rhombohedral ordered CdS0.5Se0.5 (11-20) surface (R-3m), d_slab = 7.8 Å
functional: DFT (PBE)
computed E_gap: 0.17 eV

orthorhombic Cd2HgSTe2 (010) surface (Imm2), d_slab = 4.5 Å
functional: PBE0@PBE
computed E_gap: 2.89 eV

w-boron nitride (10-10) surface (P63mc), d_slab = 11.0 Å
functional: DFT (PBE)
computed E_gap: 3.83 eV
lab value: bulk BN (hexagonal, P63/mmc): band gap 6.4 eV (approximate)

tetragonal ordered InP0.5Sb0.5 (P-4m2)
functional: PBEsol0
computed E_gap: 0.96 eV